Computed values

compound & case & theory & remark & result \\
\hline
H-covered GaP(001)-2×2 & neutral Te atom on P's site, one H on each dimer, 1.18 nm² cell & RPBE//r2SCAN+rVV10 & r2SCAN+rVV10 missed its lab check & E_seg (atomic layer 9 → 3, negative = favorable) -0.57 eV; E_seg from atomic layer 9 to atomic layer 5 (negative if favourable) -0.09 eV; energy change on moving the solute from the ninth to the seventh atomic layer (negative if favourable) -0.09 eV \\
GaP(001)-2×2:H & neutral O atom on P's site, dimers with one H each, 1.18 nm² simulation cell & RPBE//r2SCAN+rVV10 & r2SCAN+rVV10 missed its lab check; includes a rearrangement of the surface & E_seg (atomic layer 9 → 3, negative = favorable) -0.49 eV; energy change on moving the solute from the ninth to the seventh atomic layer (negative if favourable) -0.08 eV \\